Calculated properties

MnPd2 (Pnma), at 300 K; r²SCAN (remark: metallic, and in good metals electrons carry most of the heat; the lattice part leaves out scattering by electrons, so may be too high); lattice contribution to the thermal conductivity: 4.2 W m⁻¹ K⁻¹; lattice thermal conductivity without isotope scattering: 4.3 W m⁻¹ K⁻¹; lattice thermal conductivity κ_L for 100 nm grains: 3.5 W m⁻¹ K⁻¹; phonon thermal diffusivity: 1.6 mm²/s; isochoric heat capacity per unit volume: 2.66 MJ/(m³ K); heat-capacity-weighted mean anharmonic linewidth relative to frequency (%): 1.6